Computed values

Ir3B2 (Fdd2), dilute In solute by DFT-PBEsol → E_sol(In_Ir) 0.37 eV, solution energy of In on the Ir site at saturation 0.69 eV, change in supercell volume on replacing one iridium atom with indium 4.6 Å³